Compound & Symmetry & System & Theory & Remark & Surface energy [J/m2] \\
\hline
MgGaScO4 & R3m & (11-20) surface, 8.3 Å thick film & revTPSS & doubtful: it includes the strain energy of another functional's geometry & 1.26 \\
karrooite (Ti2MgO5) & Cmcm & (001) surface, 15.0 Å thick film & MACE-MPA-0 (machine-learned potential) & - & 1.11 \\
ZrN & P63/mmc & (10-10) surface, 5.5 Å thick film & GGA-PBE & doubtful: it includes the strain energy of another functional's geometry & 2.22 \\
Nb2Ti3N5 & I4/mmm & (110) surface, 8.6 Å thick film & PET-OMAD-S (machine-learned potential) & - & 1.14 \\